the learned potential PET-MAD predicts that TiTaRe (I4mm) has a height above the crystal of the lowest other structure found, in a learned potential at its own relaxed structures of -10 meV per atom.
the learned potential PET-OMATPES predicts that V2O2(CO3) (C2/c) has a height above the crystal of the lowest other structure found, in a learned potential at its own relaxed structures of 68 meV per atom.
the learned potential PET-OMATPES gives LaCo₃ (R-3m) a height above the crystal of the lowest other structure found, in a learned potential at its own relaxed structures of -73 meV per atom.
the learned potential PET-OMATPES gives MnRuAl (P3m1) a height above the crystal of the lowest other structure found, in a learned potential at its own relaxed structures of -10 meV per atom.
the learned potential PET-MAD gives NbPtBe (Pnma) a height above the crystal of the lowest other structure found, in a learned potential at its own relaxed structures of 76 meV per atom.